Computed values

| formula | system | functional | remark | result |
|---|---|---|---|---|
| CH<sub>2</sub>C(O)O* + O* → CHC(O)O* + OH* on Ru(10-11) | - | harmonic transition-state theory on rev-vdW-DF2 | this method missed its lab check on barriers | log₁₀(k<sub>1</sub>/s⁻¹), forward step, per site with θ = 1 for each adsorbed reactant, T = 200 °C -2.4; log₁₀(k<sub>1</sub>/s⁻¹), forward step, per site with θ = 1 for each adsorbed reactant, T = 300 °C 0.4; log₁₀(k<sub>1</sub>/s⁻¹), forward step, per site with θ = 1 for each adsorbed reactant, T = 400 °C 2.4; log10(k<sub>rev</sub>/s⁻¹) at 300 °C, per site at unit coverages 5.4 |
| reaction Ir(Me-amd)(CO)2* + O* → Ir(CO)2* + CH3NC(CH3)(O)NCH3* on Ir(111) | Me-amd: N,N'-dimethylacetamidinate | harmonic transition-state theory on RPBE//rev-vdW-DF2 | only an estimate, as no saddle converged; further bonds break past the saddle | log₁₀(k<sub>1</sub>/s⁻¹), forward step, per site with θ = 1 for each adsorbed reactant, T = 200 °C -8.1; log₁₀(k<sub>1</sub>/s⁻¹), forward step, per site with θ = 1 for each adsorbed reactant, T = 300 °C -4.7; log₁₀(k<sub>1</sub>/s⁻¹), forward step, per site with θ = 1 for each adsorbed reactant, T = 400 °C -2.4; log10(k<sub>rev</sub>/s⁻¹) at 300 °C, per site at unit coverages 4.6 |
| *CH<sub>3</sub>CHCH → *CH<sub>2</sub>CHCH + *H on the Al/Co-terminated CoAl(110) facet | - | harmonic transition-state theory on optB88-vdW//rev-vdW-DF2 | the same calculation in rev-vdW-DF2 missed its lab check on barriers | log₁₀ of the forward rate constant k<sub>f</sub> (s⁻¹) at 200 °C 3.0; log₁₀ of the forward rate constant k<sub>f</sub> (s⁻¹) at 300 °C 4.6; log₁₀ of the forward rate constant k<sub>f</sub> (s⁻¹) at 400 °C 5.8; log10(k<sub>rev</sub>/s⁻¹) at 300 °C, per site at unit coverages 3.8 |
| Rh(C<sub>2</sub>H<sub>5</sub>)(CO)<sub>2</sub>* fragmentation step giving Rh(CO)<sub>2</sub>* + C<sub>2</sub>H<sub>5</sub>* on a RhAl(110) slab with an Al/Rh mixed termination | - | harmonic transition-state theory on RPBE//rev-vdW-DF2 | - | log₁₀ of the forward rate constant k<sub>f</sub> (s⁻¹) at 200 °C 6.7; log₁₀ of the forward rate constant k<sub>f</sub> (s⁻¹) at 300 °C 7.8; log₁₀ of the forward rate constant k<sub>f</sub> (s⁻¹) at 400 °C 8.6; log10(k<sub>rev</sub>/s⁻¹) at 300 °C, per site at unit coverages 5.1 |
| CH<sub>2</sub>CCHCH* dissociation to CH<sub>2</sub>CCHC* + H* at the (111) surface of rhodium | - | harmonic transition-state theory on rev-vdW-DF2 | this method missed its lab check on barriers | log₁₀ of the forward rate constant k<sub>f</sub> (s⁻¹) at 200 °C 8.6; log₁₀ of the forward rate constant k<sub>f</sub> (s⁻¹) at 300 °C 9.4; log₁₀ of the forward rate constant k<sub>f</sub> (s⁻¹) at 400 °C 10.0; log10(k<sub>rev</sub>/s⁻¹) at 300 °C, per site at unit coverages 8.4 |
| elementary step SiH<sub>2</sub>OC(CH<sub>3</sub>)(CHC(CH<sub>3</sub>)(O))* → SiHOC(CH<sub>3</sub>)(CHC(CH<sub>3</sub>)(O))* + H* over the Si-terminated CoSi<sub>2</sub>(111) slab | - | harmonic transition-state theory on RPBE//rev-vdW-DF2 | no saddle, as the path falls straight to the products | log₁₀ of the forward rate constant k<sub>f</sub> (s⁻¹) at 200 °C 13.0; log₁₀ of the forward rate constant k<sub>f</sub> (s⁻¹) at 300 °C 13.1; log₁₀ of the forward rate constant k<sub>f</sub> (s⁻¹) at 400 °C 13.1; log10(k<sub>rev</sub>/s⁻¹) at 300 °C, per site at unit coverages 9.7 |
| HF* + O* → OH* + F* on Mo(110) | - | harmonic transition-state theory on rev-vdW-DF2 | this method missed its lab check on barriers | log₁₀(k<sub>1</sub>/s⁻¹), forward step, per site with θ = 1 for each adsorbed reactant, T = 200 °C 12.4; log₁₀(k<sub>1</sub>/s⁻¹), forward step, per site with θ = 1 for each adsorbed reactant, T = 300 °C 12.2; log₁₀(k<sub>1</sub>/s⁻¹), forward step, per site with θ = 1 for each adsorbed reactant, T = 400 °C 12.1; log10(k<sub>rev</sub>/s⁻¹) at 300 °C, per site at unit coverages 9.0 |
| reaction Mo((CH3)3CNH2)N* → MoN* + (CH3)3CNH2* on Mo/N-terminated β-Mo2N(001) | - | harmonic transition-state theory on RPBE//rev-vdW-DF2 | the saddle has no imaginary mode on a rigid slab; an earlier saddle may be higher; the saddle is mainly another motion than the bond's breaking | log₁₀ of the forward rate constant k<sub>f</sub> (s⁻¹) at 200 °C 2.1; log₁₀ of the forward rate constant k<sub>f</sub> (s⁻¹) at 300 °C 3.8; log₁₀ of the forward rate constant k<sub>f</sub> (s⁻¹) at 400 °C 5.0; log10(k<sub>rev</sub>/s⁻¹) at 300 °C, per site at unit coverages 9.5 |
| Rh(CH<sub>2</sub>CHCH<sub>2</sub>)<sub>2</sub>(CH<sub>2</sub>CHCH)(ads) → Rh(CH<sub>2</sub>CHCH<sub>2</sub>)<sub>2</sub>(ads) + CH<sub>2</sub>CHCH(ads) on RhSi(011) with Si termination, MnP structure type, axes b < a < c | - | harmonic transition-state theory on RPBE//rev-vdW-DF2 | the saddle has no imaginary mode on a rigid slab; the barrier may be too low, as DFT didn't follow the whole path | log₁₀ of the forward rate constant k<sub>f</sub> (s⁻¹) at 200 °C 8.7; log₁₀ of the forward rate constant k<sub>f</sub> (s⁻¹) at 300 °C 9.5; log₁₀ of the forward rate constant k<sub>f</sub> (s⁻¹) at 400 °C 10.1; log10(k<sub>rev</sub>/s⁻¹) at 300 °C, per site at unit coverages 0.6 |
| CH<sub>3</sub>CHCH* → CH<sub>3</sub>CCH* + H* step on the Ni-terminated δ-Ni<sub>2</sub>Si(100) slab (axes b < a < c) | - | harmonic transition-state theory on rev-vdW-DF2 | this method missed its lab check on barriers | log₁₀ of the forward rate constant k<sub>f</sub> (s⁻¹) at 200 °C 3.2; log₁₀ of the forward rate constant k<sub>f</sub> (s⁻¹) at 300 °C 4.9; log₁₀ of the forward rate constant k<sub>f</sub> (s⁻¹) at 400 °C 6.1; log10(k<sub>rev</sub>/s⁻¹) at 300 °C, per site at unit coverages 6.9 |
| conversion of adsorbed AlH(CH<sub>3</sub>)<sub>2</sub>I and adsorbed TaI<sub>4</sub> into adsorbed Ta(CH<sub>3</sub>)I<sub>4</sub> and adsorbed AlH(CH<sub>3</sub>)I on Al-terminated Al<sub>3</sub>Ta(110) | - | harmonic transition-state theory on rev-vdW-DF2 | this method missed its lab check on barriers; a lower path, on which other bonds change too, may exist; no saddle, as the path falls straight to the products | log₁₀(k<sub>1</sub>/s⁻¹), forward step, per site with θ = 1 for each adsorbed reactant, T = 200 °C -5.4; log₁₀(k<sub>1</sub>/s⁻¹), forward step, per site with θ = 1 for each adsorbed reactant, T = 300 °C -2.6; log₁₀(k<sub>1</sub>/s⁻¹), forward step, per site with θ = 1 for each adsorbed reactant, T = 400 °C -0.6; log10(k<sub>rev</sub>/s⁻¹) at 300 °C, per site at unit coverages 4.1 |
| reaction Ni(Me-amd)* → Ni* + Me-amd* on Al/Ni-terminated NiAl(110) precovered with 4.3 CN per nm² | 0.94 nm² cell, Me-amd: N,N'-dimethylacetamidinate | harmonic transition-state theory on rev-vdW-DF2 | this method missed its lab check on clean surfaces' barriers; the surface itself rearranges; the saddle has no imaginary mode on a rigid slab; the layer rearranges into a higher form than its reference, and a lower one may exist; the search may have missed a lower arrangement of the layer | log₁₀ of the forward rate constant k<sub>f</sub> (s⁻¹) at 200 °C 10.7; log₁₀ of the forward rate constant k<sub>f</sub> (s⁻¹) at 300 °C 10.9; log₁₀ of the forward rate constant k<sub>f</sub> (s⁻¹) at 400 °C 11.1 |
| the reaction WCl5* + AlH3Cl* → WHCl5* + AlH2Cl* on W(110) | - | harmonic transition-state theory on r2SCAN+rVV10//rev-vdW-DF2 | the same calculation in rev-vdW-DF2 missed its lab check on barriers; the barrier may be far too high, as the path may not begin at the reactant's lowest pose; only an estimate, as no saddle converged | log₁₀(k<sub>1</sub>/s⁻¹), forward step, per site with θ = 1 for each adsorbed reactant, T = 200 °C -8.1; log₁₀(k<sub>1</sub>/s⁻¹), forward step, per site with θ = 1 for each adsorbed reactant, T = 300 °C -4.5; log₁₀(k<sub>1</sub>/s⁻¹), forward step, per site with θ = 1 for each adsorbed reactant, T = 400 °C -2.0 |
| the reaction CH2NH2* → CH2NH* + H* on Si-terminated IrSi(011) (axes b < a < c) | - | harmonic transition-state theory on r2SCAN+rVV10//rev-vdW-DF2 | the same calculation in rev-vdW-DF2 missed its lab check on barriers | log₁₀ of the forward rate constant k<sub>f</sub> (s⁻¹) at 200 °C 4.2; log₁₀ of the forward rate constant k<sub>f</sub> (s⁻¹) at 300 °C 5.8; log₁₀ of the forward rate constant k<sub>f</sub> (s⁻¹) at 400 °C 6.9; log10(k<sub>rev</sub>/s⁻¹) at 300 °C, per site at unit coverages 5.3 |
| the reaction CHNH* → CNH* + H* on Al/Ir-terminated IrAl(110) | - | harmonic transition-state theory on RPBE//rev-vdW-DF2 | - | log₁₀ of the forward rate constant k<sub>f</sub> (s⁻¹) at 200 °C 3.3; log₁₀ of the forward rate constant k<sub>f</sub> (s⁻¹) at 300 °C 5.1; log₁₀ of the forward rate constant k<sub>f</sub> (s⁻¹) at 400 °C 6.4; log10(k<sub>rev</sub>/s⁻¹) at 300 °C, per site at unit coverages -2.5 |
| the reaction NH3* + I* → NH2* + HI* on Ni/Si-terminated NiSi(111) | - | harmonic transition-state theory on r2SCAN+rVV10//rev-vdW-DF2 | the same calculation in rev-vdW-DF2 missed its lab check on barriers | log₁₀(k<sub>1</sub>/s⁻¹), forward step, per site with θ = 1 for each adsorbed reactant, T = 200 °C -2.2; log₁₀(k<sub>1</sub>/s⁻¹), forward step, per site with θ = 1 for each adsorbed reactant, T = 300 °C 0.7; log₁₀(k<sub>1</sub>/s⁻¹), forward step, per site with θ = 1 for each adsorbed reactant, T = 400 °C 2.7; log10(k<sub>rev</sub>/s⁻¹) at 300 °C, per site at unit coverages 12.0 |